| Crystal | Symmetry | System | Method | Remark | Result |
|---|---|---|---|---|---|
| gas-phase dissociation ScEt2(OH)⁺ → ScEt(OH)⁺ + C2H5 | - | - | ωB97M-V//ωB97X-D3(BJ) | not checked against measurements | energy change on dissociation at 0 K 1.09 eV |
| TiTaN2 | I41/amd | interstitial chromium (Cr_i) diffusion, ordered alloy | r²SCAN | - | Bader charge on Cr at the saddle point 0.56 e; magnetic moment of Cr at the transition state 0 μB; transition-state relaxation volume 16.9 Å³; closest Cr-N contact in the saddle-point configuration 1.87 Å; closest Cr-Ti contact in the saddle-point configuration 1.93 Å; closest Cr-Ta contact in the saddle-point configuration 2.38 Å |
| gaseous IrH(Me-amd)I(CO) | - | Me-amd: N,N'-dimethylacetamidinate | ωB97X-D3(BJ) | - | dipole moment μ 7.06 D |
| interstitial O near the interface of amorphous Al2O3 on amorphous SiO2 | - | 3.4 Å into the amorphous Al2O3 from interface 1, bonded to 1 O + 1 Si at charge +1, bonded to 2 Si at charge -2, Fermi level at the VBM of amorphous Al2O3, against O2 molecules | HSE06 | one site in one model; includes a wider rearrangement of the stack; the defect moves or rebonds away from this site; not converged with the cell's size; an unsure charge correction; not checked against measurements | defect formation energy in charge state -2 4.10 eV |
| Al substituting for Si at the coincidence interface of C54 TiSi2(001) with bcc Ta(110) | - | one solute atom per 1.18 nm², matched at 6:15 surface cells, rotated by 10.7°, Ta strained by 1.6% and 0.2%, with a the shortest axis and c the longest | RPBE | the same calculation in r2SCAN missed its lab check; an idealized interface, with no sites tried inside the Ta; the conductor would break within itself first | Rice-Wang change in work of separation per solute atom, solute on the TiSi2 fracture surface (negative if embrittling) 0.00 eV |
| amorphous In-Ga-Zn-O (In:Ga:Zn = 3:2:1) | - | 10 O atoms (those within 4 Å of the defect) at an O vacancy (charge +2; the missing O was bonded to 2 In and 1 Ga; nearest metals Ga at 2.1 Å, In at 2.4 Å, In at 2.4 Å, In at 3.5 Å and Ga at 3.7 Å) | r²SCAN | not checked against measurements; a learned potential made the glass; without the cell's charged background, about 0.2 eV higher per unit of positive charge | mean initial-state ΔEB(O 1s) relative to the same atoms with no defect 0.45 eV |
| amorphous Al2O3 on an amorphous InGaZnO4 substrate | - | added O atom (bonded to 2 Al at 1.75 to 1.85 Å and 1 In at 2.16 Å; 1.8 Å into the amorphous Al2O3 from the interface) at interstitial O (charge -2; 1.8 Å into the amorphous Al2O3 from the interface) in a stack | HSE06 | one small model of the interface; includes a wider rearrangement of the stack; atoms move off their sites | IAO atomic charge of oxygen in the electronic ground state -0.89 e |
| gaseous Sb(OH)2 | - | name: dihydroxoantimony | binary-encounter-Bethe (BEB) theory on G0W0 levels//ωB97X-D3(BJ) | not checked against measurements | total electron ionization cross section at 8 eV 0.00140 Å²; total electron ionization cross section at 10 eV 0.300 Å²; total electron ionization cross section at 12 eV 0.665 Å²; total electron ionization cross section at 15 eV 1.70 Å²; total electron ionization cross section at 20 eV 3.51 Å²; total electron ionization cross section at 30 eV 6.00 Å² |
| alpha-cristobalite SiO2 (101) surface carrying 4.9 × 10¹⁴ single silanols/cm² | - | band of the symmetric Ru-C stretch of C bonded to O and Ru (one mode per cell) at the reacting site before the step O-Ru(C5H5)(CO)2* + H2O → O-Ru(OH)(CO)2* + CpH (earlier: RuCpEt(CO)2 binds at O-H and loses Et as C2H6), 1.6 nm² surface cell | rev-vdW-DF2 | - | average length of the stretching bonds 1.876 Å |
| homogeneous gas-phase silylation step Ta(CH3)3Cl2 + Si2H6 → Ta(SiH3)(CH3)2Cl2 + SiH3CH3 | - | - | ωB97X-D3(BJ) | - | newly formed Ta–Si bond distance in product 1 2.62 Å; Mayer bond index for the Ta-Si bond formed in the first product 1.01; charge on Ta in the first product from Hirshfeld population analysis 0.57 e; r(Si–C) for the bond formed in the second product 1.87 Å; Mayer bond index for the Si-C bond formed in the second product 1.10; Hirshfeld charge on Si in the second product 0.31 e |
| clean Al(111) surface | - | band of the antisymmetric C-H stretch of CH3 bonded to Si (6 modes per cell) at the reacting site before the step SiMe3* → SiMe2* + Me* (earlier: SiMe3(NMe2) dissociates at its bond to NMe2), 1.1 nm² surface cell | r2SCAN+rVV10 | - | average length of the stretching bonds 1.095 Å; longitudinal Cartesian force constant between the bonded atoms 29.8 eV/Å² |
| platinum | Fm-3m | Pt interstitial at the (1/2)⟨110⟩ dislocation of 60° character, 1/2⟨110⟩(111) slip system, dislocation line along ⟨110⟩, one defect every 8.3 Å along the dislocation | r2SCAN on PBEsol geometries | this method missed its lab check in other metals; may not be converged with the cell's size | defect–dislocation interaction energy, with attraction counted as positive 4.76 eV |
| Ge(111), with one H on each top Ge atom, after adsorbing 2.4 HCl per nm² | - | 1.25 nm² cell | HSE06//r2SCAN+rVV10 | a rebuilt layer, which a real surface needn't reach; r2SCAN+rVV10 missed its lab check on level shifts | E_vac(modified) − E_vac(unmodified), each relative to the potential deep in the slab 0.78 eV |
| CF3COOH on clean monoclinic ZrO2(-111) | - | molecular adsorption, coverage 0.75 nm⁻² | r2SCAN+rVV10 | not checked against measurements; at best metastable, as a reacted form is lower in r2SCAN+rVV10; a bond of the surface opens | adsorption energy, defined as E(adsorbate/surface) − E(surface) − E(free adsorbate) -2.18 eV |
| gas-phase proton-transfer reaction PtF6 + H2O2 → Pt(OOH)F5 + HF | - | - | r2SCAN-D4//ωB97X-D3(BJ) | the same calculation in ωB97M-V missed its lab check on activation energies; strong spin-orbit coupling is left out | 298 K activation enthalpy for the triplet channel measured from the separated-reactant asymptote -54.9 kJ mol⁻¹ |
| distorted form of the adsorbate-free c-TaN(100) surface | - | Si atom (bonded to H and 3 N, and to N of the surface) of intact adsorbed SiH(NMe2)3, adsorbed at an areal density of 0.65/nm² | PBEsol ΔSCF on r2SCAN+rVV10 geometries | its lab check passed, but had no case like this; the thin slab distorts; the surface is metastable, as it has a lower form; the slab is probably too thin, so it may be 0.4 eV off | Si 2p3/2 core-level binding energy relative to EF (calibrated against one experimental peak) 101.75 eV |
| ceria | Fm-3m | CaF2-type, under pure shear stress on (001) along [100] | r²SCAN | - | relative volume change at 1.4% shear strain 0.0 %; relative volume change at 3.5% shear strain 0.1 %; relative volume change at 7% shear strain 0.3 %; relative volume change at 10.5% shear strain 0.8 %; relative volume change at 14% shear strain 1.4 %; relative volume change at 17.5% shear strain 2.2 % |
| surface reaction HCOOH* → COOH* + H* over Ir(211) in the presence of 1.6 adsorbed acac groups per nm² | - | 1.82 nm² cell, acac: acetylacetonate | harmonic transition-state theory on r2SCAN+rVV10//rev-vdW-DF2 | the same calculation in rev-vdW-DF2 missed its lab check on clean surfaces' barriers; the layer has a lower arrangement that the search missed; counts from the reactant's rearranged layer; the top may be too high, as its layer is in a higher form than the reactant's; the search may have missed a lower arrangement of the layer | log10 of the reverse reaction rate per site in s⁻¹ at unit coverages and 300 °C -1.4 |
| bare β-Si3N4(0001) | - | band of the rock of CH3 bonded to Si (the 3rd highest in wavenumber of 3 such; one mode per cell) at the reacting site after the step SiMe3(NMe2) → SiMe3* + NMe2*, 1.5 nm² cell | rev-vdW-DF2 | not checked against measurements; the product may have lower forms | surface-normal component of the infrared intensity per cell 0.7 km/mol |
| gallium nitride | - | Au_Ga, defect charge of -2 | r²SCAN | - | Au–N distance to the 2 nearest N neighbors 2.15 Å; Au–N bond-stretching force constant (2 nearest N neighbours) 6.6 eV/Å²; distance from Au to each of its 3rd to 4th closest N neighbors 2.41 Å; Au–N bond-stretching force constant k (3rd–4th closest N atoms) 2.1 eV/Å² |
| amorphous In-Ga-Zn-O (In:Ga:Zn = 5:1:6) | - | O atom (bonded to 1 In, 1 Ga and 1 Zn; 2.70 Å from the defect) at an O vacancy holding one H (charge +1; as H on metal; the missing O was bonded to 4 Zn; nearest metals Zn at 1.9 Å, Zn at 1.9 Å, Zn at 1.9 Å, Zn at 2.2 Å and Ga at 3.4 Å) | r²SCAN | not checked against measurements; a learned potential made the glass; without the cell's charged background, about 0.2 eV higher per unit of positive charge; with the core hole its sign may differ | O 1s binding energy shift without final-state effects, relative to the O average in the defect-free film -0.26 eV; O 1s binding energy shift in the initial-state approximation, relative to the same atom without the defect -0.12 eV |
| 4H-SiC | P63mc | As on Si's site next to Cl on C's site, on the hexagonal site of C and the hexagonal site of Si, net spin 1 μB at charge +1 and 0 μB at charge 0 | DD-r2SCAN | depends on the cell's size; other motions may carry the capture; such barriers missed their lab check, and real ones can be far lower | Marcus activation energy for electron capture by the defect in charge state +1 0.05 eV |
| clean (010) face of orthorhombic NiSi (Pnma, shortest axis b) | - | N atom (bonded to 2 C and Ta) of intact adsorbed Ta(NtBu)(NEt2)3, adsorbed at an areal density of 0.44/nm² | r2SCAN on r2SCAN+rVV10 geometries | the thin slab distorts; the surface is metastable, as it has a lower form | ground-state Bader charge of N -1.24 e; atoms-in-molecules (AIM) charge on N with the core vacancy present and its charge counted -1.18 e; gain in QTAIM electron population of the adsorbate due to the core hole (exaggerates the charge transfer) 0.47 |
| Ca-Nb co-doped Pbcn HfO2 (3.12 cat.% Ca, 6.25 cat.% Nb) | - | unstressed, disorder represented by a single Hf29Nb2CaO64 quasirandom cell | r2SCAN+rVV10 | - | cell volume normalised by the number of cation sites 36.48 Å³ |
| Si vacancy with added 3 H near the interface of SiO2 on the polar faces of 4H-SiC | - | depth 0.7 Å in the 4H-SiC, SiO2 on Si-face (0001), interface 1 | HSE06 | one site in one model; not checked against measurements | binding energy (positive if bound) relative to 3 separate atoms of interstitial H 7.0 Å into the 4H-SiC (Fermi level at the CBM of 4H-SiC) 7.27 eV |
| amorphous GaZnO_x (Ga/Zn = 1/5) | - | Zn atom (bonded to 4 O; 3.53 Å from the defect) at an O vacancy holding one H (charge +1; as H on metal; the missing O was bonded to 4 Zn; nearest metals Zn at 1.6 Å, Zn at 2.0 Å, Zn at 2.1 Å, Zn at 2.9 Å and Zn at 3.5 Å) | HSE06 on r2SCAN geometries | such values missed their lab check; a learned potential made the glass | ⁶⁷Zn quadrupole coupling constant (C_Q) 14.5 MHz |
| Al2Ti | Cmmm | nearest-neighbor V_Al–C_i pair, vacancy on the 2d Al site, in a hole beside the vacant site, with the a axis shorter than b | PBEsol | not checked against measurements; probably only metastable against splitting into two defects | formation energy relative to the most stable C site in the extreme Al-rich limit, where a native defect has zero formation energy 2.45 eV; formation energy relative to the most stable C site in the extreme Ti-rich limit, where a native defect has zero formation energy 1.72 eV; defect formation energy relative to the lowest-energy C site, with chemical potentials halfway between their extremes 2.08 eV |
| cubic diamond (carbon) | - | Li_C, spin-polarized, total moment 2 μB at charge state -1 and 1 μB at charge state -2 | HISS | such values missed their lab check | energy released on relaxing charge state -1 from the equilibrium geometry of charge state -2 to its own 0.20 eV; Huang-Rhys parameter for charge state -1, from the relaxed geometry of charge state -2 2.4; ħω_eff, charge state q = -1, along the -1/-2 configuration coordinate 82 meV; energy released on relaxing charge state -2 from the equilibrium geometry of charge state -1 to its own 0.21 eV; Huang-Rhys parameter for charge state -2, from the relaxed geometry of charge state -1 2.5; ħω_eff, charge state q = -2, along the -1/-2 configuration coordinate 83 meV |
| hydrogen interstitial (H_i) in a-In-Sn-Zn-O with In:Sn:Zn = 3:1:2 | - | mean over sites, Fermi level at the conduction band minimum, against ½H2 | HISS | a learned potential made the glass; not checked against measurements; some of its traps are shallow in r2SCAN, and may ionise in a larger cell | formation energy in charge state -1 0.45 eV |
| adsorbed Ni monomer on Rh(111) stretched biaxially by 3% | - | - | r2SCAN+rVV10 | not checked against measurements; the slab's magnetism may be an artefact | adatom migration barrier for hopping in the most favourable direction 0.256 eV |
| reaction SiH2I2* → SiH2I* + I* on Si-terminated IrSi(011) (axes b < a < c) precovered with 2.5 CH2CHCH2 per nm² | - | supercell area of 1.57 nm² | rev-vdW-DF2 | not checked against measurements; it may split as it lands | energy change of the surface reaction, each species adsorbed on its own -2.11 eV |
| LiNbO3-type lithium tantalate | - | Au_i | DD-RSH-CAM | a lower state may be missing; spin-orbit coupling matters here, and is left out; less sure for a partly filled d or f shell; a charge may not be stable; the guest may have taken a host atom's site; this method missed its lab check | (+4/+3) thermodynamic transition level above the valence band edge 2.55 eV; (+4/+3) thermodynamic transition level below the conduction band edge 3.99 eV |